First-principles data

When CF2Sc2 (R-3m, No. 166) (+2.25% biaxial strain in the (0001) plane) is calculated with HSE06+D3 (remark: without LO-TO splitting), the top zone-centre optical mode is 667 cm^-1. When Cl4GaSeTa (C2, No. 5) (-3% uniaxial strain along [100]) is calculated with rVV10 (remark: without LO-TO splitting), the top zone-centre optical mode is 347 cm^-1. We ran PBEsol+SOC on Cu7Ti (Fm-3m, No. 225) and found that its DOS within ~0.2 eV of E_F is 0.721 states/eV per atom, its largest single-site spin moment (m_max) is 0.528 μ_B and its maximum absolute m_orb over all atomic sites is 0.005 μ_B. When S6SnTiZr (P3m1, No. 156) (-2% uniaxial strain along [11-20]) is calculated with HSE06+D3(BJ) (remark: without LO-TO splitting), the top zone-centre optical mode is 399 cm^-1. We ran PET-OMat-S (machine-learned potential) on AlGa2Sb3 (I-4m2, No. 119) (+2.4% uniaxial strain along [100]) and found that its volume is 30 Å^3/atom. We ran SOGGA11 on Ga2AlNAs2 (I-4m2) (at 10 GPa) (remark: without LO-TO splitting) and found that its top zone-centre optical mode is 502 cm^-1. We ran HSE06 on AuNbTi (P-3m1, No. 164) and found that its calculated energy band gap is 0.0 eV. When Ir2Nb (I4/mmm, No. 139) is calculated with rMS-RPBEl, the calculated energy band gap is 0.0 eV.